DFT results

HSE06 run on Si2Te (Cmcm), freestanding sheet, layer number N = 1 finished: ionisation energy = 4.39 eV
r²SCAN run on BaZrN2 (I-42d), C substituting for N, 6.25% C finished: total magnetic moment per cell = 0.999 μ_B, highest spin moment of any atom = 0.301 μ_B
optB88-vdW run on ordered Ga0.625Al0.375Sb (Cm), Si_Ga (site 2 of 3), 10% Si doping finished: theoretical gap between the highest occupied and lowest unoccupied levels = 0.000 eV
HSE06 run on NbAsO5 (100) (P4/n), t_film = 16.5 Å finished: average nearest-neighbor distance ⟨dNN⟩ = 1.693 Å, separation of the film's two opposite outermost atomic planes = 16.22 Å, shortest nearest-neighbor distance = 1.599 Å
HSE06 run on GaTlO2 (Ima2), Ga_i^{0}, 32-atom cell, μi = μi(pure element) (remark: doubtful: it includes the strain energy of another functional's geometry) finished: E_f = 3.03 eV
EAM (force field) run on Pd4Pt (110) (I4/m), t_film = 4.3 Å finished: surface energy σ = 1.92 J m⁻²
r²SCAN run on WRu3Si2 (P4/mmm), Ge substituting for Si, 25% Ge finished: cell length a = 2.882 Å, c-axis lattice parameter = 9.597 Å, doped-site bond distance d_avg, averaged over the 8 nearest neighbours = 2.527 Å, relative variation of the volume per atom = 1.572 %
GAM run on K2MnHgCl6 (P-1), (110) surface, 14.4 Å film (remark: not the ground state) finished: net spin moment = 0.50 Bohr magnetons per atom
DD-RSH-CAM run on 8H-CdI2 (P3m1), Te_I (site 2 of 8), on 1 of 24 sublattice sites finished: theoretical widest band gap in the vicinity of the Fermi level = 1.811 eV, theoretical gap between the highest occupied and lowest unoccupied levels = 1.515 eV, total magnetic moment per cell = 1 μ_B, highest spin moment of any atom = 0.517 μ_B [experiment: undoped CdI2 (phase not stated): band gap = 3.1 eV (bulk)]
HSE06@PBE run on LaSO (Cmce) finished: theoretical direct band gap = 3.146 eV
vdW-DF2 run on MnRhSi (Pnma), Ni substituting for Rh, 12.5% Ni finished: density of states within about 0.4 eV of the Fermi energy = 0.665 states/eV per atom, spin polarization P close to the Fermi level = -21.73 %, total magnetic moment per cell = 23.96 μ_B, highest spin moment of any atom = 3.041 μ_B
HSE06 run on Ga2MnS3Te (P1), V_S^{0} (site 2 of 3), 35-atom cell, μi = μi(pure element) (remark: doubtful: it includes the strain energy of another functional's geometry) finished: E_f = 2.82 eV
r²SCAN run on PtFeLaB2 (F222) finished: crystallographic density Dx = 9.290 g cm⁻³, average nearest-neighbor distance ⟨dNN⟩ = 2.302 Å, mean bond length at the Pt site for 4-fold coordination = 2.090 Å
vdW-DF-C09 run on AlIrLu (P-62m) finished: density of states within about 0.2 eV of the Fermi energy = 0.612 states/eV per atom
HISS run on BiLuO4 (010) (P2/c), t_film = 10.8 Å (remark: doubtful: the cells may differ in a second way, such as a distortion that only some of them made, so their differences needn't come from the stated change) finished: conduction band minimum below the vacuum level = 5.65 eV
PET-OMat-S (machine-learned potential) run on PdCo6Fe (P3m1) finished: E_form = 0.06 eV per atom
r²SCAN run on AlV3 (P4/mmm) finished: cell length a = 3.067 Å, c-axis lattice parameter = 5.848 Å, crystallographic density Dx = 5.429 g cm⁻³, average nearest-neighbor distance ⟨dNN⟩ = 2.578 Å, shortest nearest-neighbor distance = 2.539 Å
r²SCAN run on Mo2VTiN4 (11-20) (P3m1), t_film = 4.2 Å finished: average nearest-neighbor distance ⟨dNN⟩ = 1.994 Å, separation of the film's two opposite outermost atomic planes = 2.733 Å, shortest nearest-neighbor distance = 1.905 Å
PBEsol run on Cd3Mg2S4Te (11-20) (R3m), t_film = 4.2 Å finished: conduction band minimum below the vacuum level = 3.64 eV
optB88-vdW run on ZnSn7O8 (Amm2), V_Sn^{0} (site 5 of 5), 32-atom cell, μi = μi(pure element) (remark: doubtful: it includes the strain energy of another functional's geometry) finished: E_f = 3.18 eV
HSE06 run on Ga2Pd4YCa (P-6m2), V_Ca^{0}, 32-atom cell, μi = μi(pure element) (remark: doubtful: it includes the strain energy of another functional's geometry) finished: E_f = 3.18 eV
PBEsol run on GaZn3Sr3 (010) (P-1), t_film = 11.1 Å finished: surface energy σ = 0.45 J m⁻²
BEEF-vdW run on ordered Ba0.25Sr0.75S (P4/mmm) (remark: doubtful: it includes the strain energy of another functional's geometry) finished: E_form = -2.27 eV per atom
PBEsol+DMFT run on MnScS2 (P4/mmm) finished: largest screened d-shell local moment in the paramagnetic phase = 4.131 μ_B, largest instantaneous d-shell moment m_inst = 4.194 μ_B